{"formula": "CH3C* → CH2C* + H* on Hf/N-terminated HfN(100)", "xc": "optB88-vdW//rev-vdW-DF2", "remark": "not checked against measurements", "ΔE_rxn (species adsorbed separately) [eV]": -0.29}
{"formula": "conversion of adsorbed AlI3 and adsorbed NiCl2 into adsorbed AlClI3 and adsorbed NiCl on Al-terminated NiAl(100)", "xc": "r²SCAN+rVV10//rev-vdW-DF2", "remark": "this method puts whole depositions too far uphill; an adsorbate has partly split", "ΔE_rxn (species adsorbed separately) [eV]": -0.15}
{"formula": "the reaction Ni(Me-amd)* + H* → Ni* + HMe-amd* on Al-terminated Ni2Al3(10-11)", "case": "HMe-amd: N,N'-dimethylacetamidine, Me-amd: N,N'-dimethylacetamidinate", "xc": "RPBE//rev-vdW-DF2", "remark": "this method puts whole depositions too far uphill", "ΔE_rxn (species adsorbed separately) [eV]": 0.43}
{"formula": "ZrSiO4 with an amorphous structure", "case": "reaction Si-O + H2 → Si-H + H-O of one molecule with one Si-O bond, lowest found in a search over such bonds", "xc": "r²SCAN on r²SCAN+rVV10 geometries", "remark": "the same calculation in r2SCAN+rVV10 missed its lab check on reaction energies; a learned potential made the glass; the search is unsure in glasses with a metal", "E(product) − E(empty glass) − E(free molecule) [eV]": 0.60}
{"formula": "amorphous-state AlOF", "case": "ligand transfer F* + Ga(CH3)3 → CH3* + GaF(CH3)2, which hands CH3 to a top Al atom (originally bonded to 4 F and 2 O), 1.39 nm² cell", "xc": "rev-vdW-DF2//r²SCAN+rVV10", "remark": "not checked against measurements; one site of one small amorphous model; the ligand ends on another atom; the starting site has a lower form", "energy change from the most tightly bound state found to the separated products [eV]": 2.34}
{"formula": "dissociation Si3H8* → SiH3SiH2SiH2* + H* on the mixed Ru/Si-terminated RuSi(110) surface (CsCl structure) precovered with 6.2 CO per nm²", "case": "0.97 nm² cell", "xc": "r²SCAN+rVV10//rev-vdW-DF2", "remark": "not checked against measurements; it may split as it lands", "ΔE_rxn (species adsorbed separately) [eV]": -0.48}
{"formula": "surface reaction CHCHCHCCHCH* + O* ⟶ CHCHCCHCCH* + OH* on the Rh(100) slab", "xc": "r²SCAN+rVV10//rev-vdW-DF2", "remark": "not checked against measurements", "ΔE_rxn (species adsorbed separately) [eV]": -0.30}
{"formula": "otherwise hydrogen-terminated Ge(001) 2x1 surface", "case": "reaction Br* + H* → HBr(g) (recombinative desorption) at facing atoms of two dimer rows (Ge-Br and Sn-H), 2.56 nm² cell", "xc": "RPBE//r²SCAN+rVV10", "remark": "not checked against measurements; a state with two lone dangling bonds may have a lower, spin-polarized form", "net reaction energy to the desorbed, separated products [eV]": 1.73}
{"formula": "CH3CCHC(CH3)O* → CH3C(O)CHCCH2* + H* on Al/Cu-terminated η2-CuAl(001) (axes b < c < a)", "xc": "RPBE//rev-vdW-DF2", "remark": "not checked against measurements", "ΔE_rxn (species adsorbed separately) [eV]": 0.08}
{"formula": "CHCHCCHC* → CHCHCCC* + H* on Co/Si-terminated CoSi2(110)", "xc": "optB88-vdW//rev-vdW-DF2", "remark": "not checked against measurements", "ΔE_rxn (species adsorbed separately) [eV]": 0.56}
{"formula": "reaction SiN(C(CH3)(NCH3))(CH3)* → Me-amd* + Si* on Ni/Si-terminated NiSi(010) (axes b < a < c)", "case": "Me-amd: N,N'-dimethylacetamidinate", "xc": "RPBE//rev-vdW-DF2", "remark": "not checked against measurements", "ΔE_rxn (species adsorbed separately) [eV]": -0.25}
{"formula": "α-cristobalite SiO2(101) with 4.9 single silanols per nm²", "case": "etch step (*NH)SiF(CH3)2 + HCl(g) → *NH2 + SiClF(CH3)2(g) (HCl breaking the last Si-N back bond), 1.63 nm² cell", "xc": "RPBE//r²SCAN+rVV10", "remark": "not checked against measurements", "E_rxn (non-interacting products minus non-interacting reactants) [eV]": -0.48, "ΔE (separated reactants → adsorbed products) [eV]": -0.37, "energy required to desorb the volatile reaction product [eV]": -0.11}
{"formula": "bare GaAs(110)", "case": "etch step (*As)2(*AsCl)GaCl → the surface without it + GaCl(g) (GaCl leaving; once the site has reacted with 1 Cl2), 1.35 nm² cell", "xc": "rev-vdW-DF2//r²SCAN+rVV10", "remark": "not checked against measurements", "rxn energy (to sep. products) [eV]": 2.03, "energy required to desorb the volatile reaction product [eV]": 0.90}
{"formula": "splitting of chemisorbed CH3C(CH)CH3 into adsorbed CH3C(C)CH3 and a hydrogen adatom on Si-terminated Mo5Si3(110)", "xc": "rev-vdW-DF2", "remark": "not checked against measurements", "ΔE_rxn (species adsorbed separately) [eV]": -0.29}
{"formula": "(0001) face of beta-Si3N4 carrying 6.0 NH2 and 6.0 NH groups per square nanometer", "case": "etch step (*N)SiF3 + Cl2(g) → *NCl + SiClF3(g) (Cl2 breaking the last Si-N back bond; once the site has reacted with 2 HF; the site also has a dative bond), 1.50 nm² cell", "xc": "HSE06-D3(BJ)//r²SCAN+rVV10 with a ωB97M-V cluster correction", "remark": "not checked against measurements; other bonds change too; the reference surface relaxed to a lower form", "E_rxn (non-interacting products minus non-interacting reactants) [eV]": 0.08}
{"formula": "the reaction HCOOH* → COOH* + H* on Ir(211) precovered with 1.6 hfac per nm²", "case": "1.82 nm² cell, hfac: hexafluoroacetylacetonate", "xc": "RPBE//rev-vdW-DF2", "remark": "not checked against measurements", "ΔE_rxn (species adsorbed separately) [eV]": -0.80}